formula & symmetry & system & functional & frequency below which phonons contribute 50% of κ$_{L}$ [cm^-1] & frequency below which phonons contribute 90% of κ$_{L}$ [cm^-1] \\
\hline
r-BS & R$\bar{3}$m & calculated at 600 K & r2SCAN+rVV10 & 166 & 292 \\